Q: What does DFT (PBEsol) give for Zn_Ni in HfNiSi2 (space group P4/nmm, No. 129) (1 in 8)?
A: The energy of substitution is 0.98 eV.

Q: What does r2SCAN meta-GGA give for Y_Pd in Pd2In3 (space group P-3m1, No. 164) (1 in 18)?
A: The energy of substitution is 1.92 eV.